InAlP2 (P-4m2), Au on Al's site / HSE06 hybrid DFT (remark: this charge state isn't settled) / nearest-neighbor Au-P distance (charge state -2) 2.45 Å / magnitude of the Au displacement from its lattice site for defect charge -2 0.02 Å
N on O's site near the interface of amorphous Al2O3 on amorphous In3GaZn2O8, 0.2 Å into the amorphous Al2O3 from interface 1, at a site bonded to 3 Al / r2SCAN meta-GGA (remark: one site in one model; not converged with the cell's size; the same calculation in HSE06 missed its lab check) / U_eff (q = +1) 0.07 eV
CdTe (F-43m), (110) equi-biaxial tensile straining with free Poisson relaxation perpendicular to the plane / RPBE (remark: not checked against measurements; in r2SCAN an instability sets in before the peak) / theoretical biaxial strength at the first true-stress peak 4.40 GPa / in-plane equibiaxial strain ΔL/L0 at the stress peak 14 %
Ga-Zn-O in the amorphous phase (Ga:Zn at. ratio 1:2), O atom (of a hydroxyl; neighbours Ga at 1.92 Å (which has 4 O), Zn at 2.03 Å (4 O), Zn at 2.25 Å (5 O); H at 0.982 Å; 0.98 Å from the defect) at an O vacancy holding two H (charge +2; as one H on metal and a hydroxyl; the missing O was bonded to 4 Zn; nearest metals Zn at 1.8 Å, Zn at 1.9 Å, Zn at 2.1 Å, Zn at 2.4 Å and Zn at 3.4 Å) / r2SCAN meta-GGA (remark: such values missed their lab check; a learned potential made the glass) / oxygen-17 quadrupolar coupling C_Q -5.56 MHz / quadrupole asymmetry parameter η 0.60
AlN (amorphous), reaction Al-N + H2S → Al-SH + H-N of one molecule with one Al-N bond, one typical reaction site, bond length 1.97 Å, first shell of the attacked Al: 4 N, of the leaving N: 4 Al at 89°, 107° and 112° to the bond / r²SCAN on r²SCAN+rVV10 geometries (remark: the same calculation in r2SCAN+rVV10 missed its lab check on reaction energies; a learned potential made the glass; other bonds change too; the search is unsure in glasses with a metal; the molecule falls apart with no barrier) / ΔrE relative to the infinitely separated molecule and glass, negative if exoergic 4.85 eV
formation of the [Ta(C3H2O4)(C3H3O4)(OH)3]⁻ anion by H⁺ release from aqueous [Ta(C3H2O4)(C3H3O4)(OH)2(H2O)], ligand, in any protonation state: malonate / LC-ωPBE-D3(BJ)/SMD//B3LYP-D4 with no outer waters and a literature proton hydration energy (remark: the same calculation in ωB97M-V/SMD missed its lab check; the method's mean absolute error on like measurements is 4.1 log units) / −log₁₀ Ka (T = 25 °C) -4.1
the aqueous cleavage of the Si-N bond of Si(OH)3-N(CH3)SiH3 (a cluster model of SiCN) by water, 3 further explicit waters, in pure water, associative path / LC-ωPBE-D3(BJ)/SMD//B3LYP-D4 (remark: this method missed its lab check; in ωB97M-V/SMD it lies below a neighboring minimum, so is no barrier from that side) / ΔG‡(TS1) vs. separated reactants (Si–O formation, 25 °C) 74.7 kJ/mol
ZB GaAs, molybdenum interstitial defect (Mo(i)), overall spin moment 2 μB when the defect charge is +2, 1 μB when it is +1 / HSE06 hybrid DFT (remark: such values missed their lab check) / luminescence band width at 0 K for capture of an electron by the defect with charge +2 0.11 eV / PL band width W(0 K) for hole capture by the +1 state 0.12 eV
O vacancy in amorphous In–Si–O with a cation ratio In:Si of 14:1, averaged over 19 O sites, each coordinated by 4 In / HSE06 hybrid DFT (remark: a learned potential made the glass; not checked against measurements) / lowest single-hop vacancy migration barrier, charge +2 0.59 eV
HfC (Fm-3m), cadmium at the hafnium position (Cd(Hf)) / r2SCAN meta-GGA (remark: not checked against measurements) / solution energy of Cd relative to bulk Cd and bulk Hf 7.30 eV
aqueous half-reaction [WO3F(OH)]²⁻ + H2O + H⁺ + e⁻ ⇌ [WOF(OH)4]²⁻ / PBE0-D3(BJ)/SMD//B3LYP-D4 with no outer waters (remark: the same calculation in ωB97M-V/SMD missed its lab check; the method's mean absolute error on like measurements is 0.38 V) / E°_red (vs. SHE) -0.81 V
a-InGaZnO (In:Ga:Zn = 2:3:1), Ga atom (bonded to 4 O; 2.50 Å from the defect) at interstitial H (charge -1; as a hydroxyl; nearest metals Ga at 2.5 Å, In at 2.7 Å, In at 2.8 Å, In at 3.0 Å and Ga at 3.0 Å) / HSE06 on r²SCAN geometries (remark: such values missed their lab check; a learned potential made the glass; it may ionize in a larger cell; metals trap two of the electrons, and in HSE06 such forms are almost never as stable as charge +1) / nuclear quadrupole coupling constant C_Q of ⁷¹Ga -24.2 MHz
In-Zn-O in the amorphous phase (In:Zn at. ratio 2:1), O atom (bonded to 2 In and 2 Zn at 1.97 to 2.11 Å), defect-free, melt-quenched sample 7 / r²SCAN with semicore states (remark: such values missed their lab check; a learned potential made the glass; the sign means little, as η is near 1) / oxygen-17 quadrupolar coupling C_Q -1.57 MHz
ordered AlSb0.5As0.5 (P-4m2), fluorine interstitial defect (F(i)), atomically ordered alloy, growth limit most favourable to defect formation, fluorine chemical potential of -5.06 eV measured from the element / r²SCAN+rVV10 with HSE06 band edges (remark: a lower state may be missing; not checked against measurements) / defect formation energy at the valence band maximum (q = +1) 1.90 eV / defect formation energy at the valence band maximum (q = -1) 2.33 eV / formation energy ΔEf with the Fermi level at the center of the bandgap 1.67 eV
NbB2 (P6/mmm), F migration by the interstitial mechanism, at the highest saddle for diffusion in three dimensions, F next to 2 B / r2SCAN meta-GGA (remark: the real crystal is probably full of vacancies, unlike this ideal one; rough, from a coarse k-mesh) / trace of the relaxation volume tensor 15.9 Å3
reaction Al(acac)* → Al* + acac* on Al-terminated Ni2Al3(10-11), acac: acetylacetonate / harmonic transition-state theory on RPBE//rev-vdW-DF2 / log10(k1/s⁻¹), forward step, T = 200 °C 3.8 / log10(k1/s⁻¹), forward step, T = 300 °C 5.4 / log10(k1/s⁻¹), forward step, T = 400 °C 6.5 / log10 of the reverse rate coefficient in s⁻¹ per surface site at 300 °C, for unit coverages of the reacting species 1.8
wurtzite GaN, beryllium at the gallium position adjacent to a hydrogen interstitial defect (Be(Ga)–H(i)), charge 0, atom: Be with 3 N at 1.70 Å, part of the defect / HSE06 ΔSCF on r²SCAN geometries (remark: such values missed their lab check, which had only other elements) / Be 1s core-level binding energy shift relative to substitutional Be on the Ga site in charge state -1 0.81 eV
F-terminated Si(100)-(2×1) (one F per dimer atom), recoil ejection of SiF from the surface, whole-group recoil of SiF (3 Si-Si bonds to the surface, Si depth 1.51 Å below the highest atom), polar angle 50° from the outward normal, random unblocked azimuth, 1.18 nm² cell, 0 K / r2SCAN meta-GGA (remark: this method missed its lab check on differences between elements' cohesive energies) / energy to remove a neutral SiF fragment to infinity without any relaxation 6.23 eV
α-cristobalite SiO2(101) with 4.9 single silanols per nm², C atom (in CH4Al; bonded to 3 H and Al) of the adsorbed product of the step O-AlMe(OiPr)* → O-AlHMe* + Me2C=O (earlier: AlMe2(OiPr) monomer binds at O-H and loses Me as CH4), coverage 0.61 per nm² / r²SCAN ΔSCF on r²SCAN+rVV10 geometries (remark: its lab check passed, but had no case like this; the product may have lower forms) / C 1s binding energy (referenced to the vacuum level of the adsorbate-free surface, calibrated to one measured line) 288.92 eV
[Zr(H2PO4)2(H2O)6]²⁺(aq), square antiprismatic, singlet, ligand bound by 2 phosphoryl O, protonated at phosphoryl O ×4; ligand, in any protonation state: phosphate / ωB97M-V/SMD//B3LYP-D4 with no outer waters / highest occupied molecular orbital (HOMO) energy -11.106 eV / lowest unoccupied molecular orbital (LUMO) energy (state may be diffuse) 0.337 eV / ΔE_solv (continuum model) -1022.2 kJ/mol / dipole moment relative to the centre of mass 31.31 D
a Si dangling bond (backed by three Si) with added O near the interface of Si2N2O on Si(001), 1.0 Å into the Si from interface 2 / HSE06 hybrid DFT (remark: one site in one model; the site was built around H, so may be tight; a lower structure may be missing; the passivant also bonds to other atoms; not checked against measurements) / ΔE_rxn for passivation (ref. molecular O2, EF at Si midgap, neg. = exothermic) -3.63 eV / ΔE_pass for H2O → H2 passivation (exothermic < 0), EF at midgap of Si -1.02 eV
WSe2 (2H polytype, P63/mmc) containing 3.2×10²⁰ Re atoms per cm³ on 2% of its W lattice sites, bulk layered crystal, periodic neutral dopants, undoped r2SCAN+rVV10 lattice, site symmetry mm2, no SOC / LAK on r²SCAN+rVV10 geometries (remark: not checked against measurements; another form is close in energy, and other methods may prefer it) / conduction electron group velocity as a fraction of the undoped band's at the filling level for one electron per dopant atom, corrected for folding by the dopant superlattice 0.94 / Bloch character of the unfolded conduction band at the filling level for one electron per dopant atom 80 % / fraction of conduction-band weight on rhenium at the level one electron per dopant would fill to 5.2 % / CB weight on replaced host atom (undoped, at EF for n = N_dopant) 1.3 %
Hf (P63/mmc), silver on a lattice site (Ag(Hf)) / RPBE on r²SCAN geometries (remark: not checked against measurements) / solution energy of Ag relative to bulk Ag 0.33 eV
aqueous cleavage of the Si-O bond of Si(CH=CH2)(CH3)2-OSiH3 (a cluster model of a silylated oxide or low-k film) by OH⁻, 3 additional explicit water molecules, 1 M etchant, associative mechanism / r²SCAN-D4/SMD//B3LYP-D4 (remark: this method missed its lab check) / Gibbs free energy of association of the separated reactants into the reactant complex at 25 °C 34.0 kJ/mol / ΔG‡(TS1) vs. separated reactants (Si–O formation, 25 °C) 61.7 kJ/mol / ΔG(INT) vs. separated reactants (adduct, 25 °C) 58.4 kJ/mol / free energy of the second transition state (Si–O bond breaking) relative to the isolated reactants at 25 °C 62.1 kJ/mol / relative free energy of the product complex (PC) at 25 °C, with the sum of the isolated reactants set to zero -5.6 kJ/mol
ZnInGaO4 (R3m), cerium at the gallium position (Ce(Ga)), ordered structure, +1 charge state / r2SCAN meta-GGA / off-centre shift of cerium relative to the lattice site 0.07 Å
a-InGaZnO (In:Ga:Zn = 5:1:6), O atom (neighbours Zn at 1.91 Å (which has 4 O), Zn at 1.97 Å (5 O), Zn at 2.05 Å (5 O), In at 2.06 Å (5 O)), defect-free, melt-quenched sample 5 / r²SCAN ΔSCF (remark: not checked against measurements; a learned potential made the glass) / O 1s core-level binding energy shift relative to the O average in the defect-free film 0.18 eV
In-Ga-O in the amorphous phase (In:Ga at. ratio 1:5), Ga atom (bonded to 4 O; 2.89 Å from the defect) at an O vacancy holding one H (charge -1; as H on metal; the missing O was bonded to 1 In and 2 Ga; nearest metals Ga at 1.6 Å, In at 1.7 Å, Ga at 2.2 Å, Ga at 3.3 Å and In at 3.4 Å) / r2SCAN meta-GGA (remark: not checked against measurements; a learned potential made the glass; metals trap two of the electrons, and in HSE06 such forms are almost never as stable as charge +1; includes a lasting rearrangement of the glass; without the cell's charged background, about 0.2 eV higher per unit of positive charge; with the core hole its sign may differ) / initial-state gallium 1s core-electron binding energy minus its mean value in the film without defects 0.14 eV / initial-state gallium 1s core-electron binding energy minus that of the same atom without the defect 0.01 eV
pre-reactive complex for the protonolysis reaction HfCl4 + CH3CH2OH → Hf(CH3CH2O)Cl3 + HCl in the gas phase, spin multiplicity 1 / ωB97X-D3(BJ) / relative entropy at 298 K and 1 bar (vs. separated reactants) -146.0 J/(mol K) / net Hirshfeld charge on the first reactant moiety -0.25 e
adsorbate-free (100) surface of Si0.5Ge0.5 with p(2×2)-ordered tilted dimers, Cl atom (bonded to Si of the surface) of reacted SiCl4 (split into Cl3Si (on Ge) and Cl (on Si)), adsorbate coverage of 0.82 per nm² / HSE06 ΔSCF on r²SCAN+rVV10 geometries (remark: its lab check passed, but had no case like this; one random arrangement of the alloy; other products may be lower) / Cl 2p3/2 binding energy (referenced to the vacuum level of the adsorbate-free surface, calibrated to one measured line) 203.81 eV
gas-phase dissociation Ge(dmae)2 → Ge(dmae) + dmae, dmae: 2-dimethylaminoethoxo / r²SCAN-D4//ωB97X-D3(BJ) (remark: not checked against measurements) / bond dissociation energy at 0 K 3.73 eV
single Ti adatom at a close-packed step of Ir(100) / DFT (PBEsol) / energy change on moving from the terrace to the foot of the step -0.362 eV
PbSnSeTe in SnS-type monolayer form, Sn and Te up, Pb and Se down, uniform polarization reversal, lattice kept fixed, s = all-atom arc length along the path / r²SCAN+rVV10 (remark: not checked against measurements) / energy at reaction coordinate s = 0.04 Å with respect to the initial structure 0.2 meV per 4-atom cell / energy at reaction coordinate s = 0.09 Å with respect to the initial structure 1.0 meV per 4-atom cell / energy at reaction coordinate s = 0.13 Å with respect to the initial structure 1.4 meV per 4-atom cell / energy at reaction coordinate s = 0.17 Å with respect to the initial structure 1.5 meV per 4-atom cell / energy at reaction coordinate s = 0.21 Å with respect to the initial structure 1.5 meV per 4-atom cell / energy at reaction coordinate s = 0.27 Å with respect to the initial structure 1.4 meV per 4-atom cell